Computed values

Calculations on the band of the Ge-Si stretch of SiH3 bonded to Ge (mixed with the motion of the slab's own bonds; one mode per cell) at the reacting site before the step SiH3* → SiH* + H2(g) (at two bonded surface atoms (Ge-SiH3 and Ge-H)) on otherwise H-covered Si(110) (1.3 nm² cell) with r²SCAN+rVV10 yield a harmonic wavenumber of 342 cm-1 and a harmonic wavenumber with D in place of H of 330 cm-1. Calculations on the band of the bend of OH bonded to Hf (mixed with the torsion of OH bonded to Si; Hf-O stretch of OH bonded to Hf; one mode per cell) at the reacting site after the step Hf-O-H* + HfCl4 → Hf-O-HfCl3* + HCl (earlier: HfCl4 binds at O-H and loses Cl as HCl, then H2O replaces the grafted group's Cl with OH, releasing HCl (three times)) on α-cristobalite SiO2(101) with 4.9 single silanols per nm² (1.6 nm² cell) with rev-vdW-DF2 (remark: such values missed their lab check in r2SCAN+rVV10; the product may have lower forms) yield a harmonic wavenumber of 469 cm-1.